DFT results

r2SCAN meta-GGA predicts that Sc4SbSe2S (space group P2/m) has an average interband ε₂ between 800 and 2500 nm of 15.

r2SCAN+rVV10 gives triclinic Al(C4O4)(OH)·3H2O (space group P-1) an oxygen 2p occupation number per atom of 4.9 and a VBM-referenced center of mass of the occupied O 2p partial DOS of -4.64 eV.

r2SCAN meta-GGA predicts that TiMnFeGa (space group F-43m) has a ⟨V_Bader⟩(Ti) of 10.6 Å3, a ⟨V_Bader⟩(Mn) of 13.8 Å3, a ⟨V_Bader⟩(Fe) of 14.7 Å3 and a ⟨V_Bader⟩(Ga) of 15.6 Å3.

r2SCAN+rVV10 predicts that orthorhombic Rb2LiSbS4 (space group Fddd) has an energy separation between the two highest valence bands of 0.04 eV.

r2SCAN+rVV10 predicts that monoclinic NbMoTe4 (space group Pm) has an atomic volume of 26 Å^3/atom.

r2SCAN+rVV10 gives monoclinic CsInI4 (space group P21/c) a size of the In NMR quadrupolar coupling CQ of 50.7 MHz and a highest pure quadrupole resonance frequency of indium of 8.37 MHz.

r2SCAN meta-GGA predicts that rock-salt HfC (space group Fm-3m) has a hafnium 5d occupation number per atom of 2.8, a carbon 2p occupation number per atom of 3.4 and a band center ε_2p − EF of occupied C states of -2.85 eV.

r2SCAN+rVV10 predicts that Ba6AgTe2I3 (space group C2/m) has a calculated electronic band gap of 0.0 eV.

r2SCAN meta-GGA gives hexagonal Pd3Bi (space group P63/mmc) a formation energy per atom of -0.2 eV/atom.

r2SCAN meta-GGA gives rhombohedral RbK2Cu3P2 (space group R-3m) a hull distance of 0.0 meV atom⁻¹, an E_coh of 3.03 eV/atom and a D_calc of 3.65 g/cm^3.

r2SCAN meta-GGA gives rhombohedral ordered K0.5Na0.5BH4 (space group R-3m) an atomic volume of 10 Å^3/atom.

r2SCAN+rVV10 predicts that CeScI6 (space group P-31m) has a Ce spin moment magnitude (with SOC) of 1.02 μ_B and a net μ_spin (SOC) of 0.99 μB per formula unit.